Calculated properties

Q: What does HSE06 give for Ag3CrO4 (C2)?
A: The calculated min. direct gap is 1.89 eV.

Q: What does HSE06 give for AuPO4 (C2/c)?
A: The calculated min. direct gap is 3.56 eV and the calculated E_g^SOC is 3.64 eV.

Task: estimate the HSE06 result for antiperovskite Rb₃AuO.
Answer: calculated min. direct gap 1.12 eV

Measurements on ZnSiAs2 (I-42d) find a smallest direct gap of 2.13 eV (300 K, A transition, electroreflectance).
Task: estimate the HSE06 result for ZnSiAs2 (P-4m2).
Answer: calculated min. direct gap 1.00 eV

Q: What does HSE06 give for BaSnTeO6 (P312)?
A: The calculated min. direct gap is 4.65 eV and the calculated E_g^SOC is 4.56 eV.

Q: What does r²SCAN+U give for CoAl₃O₆ (R3)?
A: The calculated min. direct gap is 3.40 eV.

Q: What does HSE06 give for ZnSiO₃ ilmenite?
A: The calculated min. direct gap is 6.18 eV.

Task: estimate the HSE06 result for YAl(BO₃)₂ (R3̄).
Answer: calculated min. direct gap 7.48 eV and calculated E_g^SOC 7.38 eV

Task: estimate the HSE06 result for monoclinic PdSe₂.
Answer: calculated min. direct gap 0.75 eV

Task: estimate the HSE06 result for Ba₂Ge (Fm3̄m).
Answer: calculated min. direct gap 0.35 eV

Q: What does HSE06 give for MgCN2 (R-3m)?
A: The calculated min. direct gap is 5.94 eV.

Task: estimate the HSE06 result for Pt₂TiO₆ (Pbcn).
Answer: calculated min. direct gap 2.76 eV and calculated E_g^SOC 2.69 eV

Task: estimate the r²SCANh result for Mg2Ga2(CN2)5 (P-1).
Answer: calculated min. direct gap 4.09 eV and volumetric mass density 3.08 g/cm3

Task: estimate the HSE06+D3 result for GaSbI (Pnna).
Answer: calculated min. direct gap 1.68 eV, volumetric mass density 5.44 g/cm3 and decomposition energy (negative if stable) 81 meV per atom

Q: What does HSE06 give for GaAlTeO₆ (P4₂nm)?
A: The calculated min. direct gap is 3.69 eV.

Q: What does HSE06 give for Cs2W6Br3Cl11 (R3)?
A: The calculated min. direct gap is 4.28 eV and the calculated E_g^SOC is 4.01 eV.